Ag2CuSbSe4 (space group I-42m, No. 121), (1 0 0) slab, 8.6 Å film
functional: r2SCAN
calculated bandgap energy: 0.00 eV

iron disilicide (space group P4/mmm, No. 123), (1 0 1) slab, 11.9 Å film
functional: HSE06
calculated bandgap energy: 0.00 eV
experimental value: bulk FeSi2 (β, Cmce): band gap 0.85 eV (direct)

InAl4As2Sb3 (space group Cm, No. 8), (0 1 0) slab, 8.5 Å film
functional: HSE06
calculated bandgap energy: 1.46 eV

La2AuZnSi2 (space group P-6m2, No. 187)
functional: HSEsol
calculated bandgap energy: 0.00 eV

RuIr2Co2, (0001) slab, about 10 Å thick (on the ordered crystal's own axes), with Ag for the outermost Ir
functional: HSE06
calculated bandgap energy: 0.00 eV

CaHgI2 (space group R-3m, No. 166)
functional: HSE06
calculated bandgap energy: 4.22 eV

CaAgGe2, (010) slab, about 8 Å thick (on the ordered crystal's own axes)
functional: HISS
calculated bandgap energy: 0.00 eV

KCNS, (010) slab, about 13 Å thick
functional: HSE06@PBE
calculated bandgap energy: 5.29 eV

Hf2FeCu (space group Fm-3m, No. 225), (1 1 0) slab, 8.9 Å film
functional: HSE06
calculated bandgap energy: 0.00 eV

Ba2HfOS3 (space group Immm, No. 71), (0 1 0) slab, 12.4 Å film
functional: r2SCAN
calculated bandgap energy: 1.68 eV

MgCd3Hf4Pt6 (space group Pm, No. 6)
functional: HSE06
calculated bandgap energy: 0.00 eV

NaMn3O6 (space group C2/m, No. 12), (0 1 0) slab, 12.6 Å film
functional: HSE06
calculated bandgap energy: 1.27 eV

K2InGaTe4 (space group I-4)
functional: HSE06
calculated bandgap energy: 2.10 eV

HfTa2TiSe8 (space group Cm, No. 8), nanosheet, 1 layer
functional: HSE06+D3(BJ)
calculated bandgap energy: 0.00 eV

magnesium orthovanadate (space group R-3m, No. 166), (0001) slab, 13.7 Å film
functional: HSE06
calculated bandgap energy: 2.89 eV
experimental value: bulk Mg3V2O8 (Cmce): optical gap 3.85 eV (fundamental absorption boundary, optical absorption)

Ta2Te2Se (space group C2/m)
functional: HSE06+D3(BJ)
calculated bandgap energy: 0.00 eV